Simulation summary

DFT (r2SCAN) predicts that AlZr₂Mg (P4/mmm, #123) has a lowest zone-center optical phonon frequency (negative if imaginary) of 157.3 cm⁻¹, an e-ph resistivity at 300 K (I ∥ ab) of 29.17 μΩ cm, a phonon-induced electrical resistivity in the c direction at 300 K of 58.67 μΩ cm, an electron-phonon coupling constant λ of 0.552 and a 300 K electron mean free path of 3.804 nm.
TPSSh predicts that Sn₂HfGeO₈ (Cmm2, #35) has a calculated direct band gap of 3.012 eV.
DFT (PBEsol) predicts that rock-salt TiN (Fm-3m) (+2.4% shear strain between [001] and [110]) has a calculated bandgap energy of 0.00 eV. In the lab, unstrained TiN (rock-salt (B1), Fm-3m) shows a band gap of 0 eV (a metal, no gap).
DFT (PBEsol) gives HfSnO₃ (R3m, #160) (remark: without LO-TO splitting) an ω_max(Γ) of 597 cm⁻¹.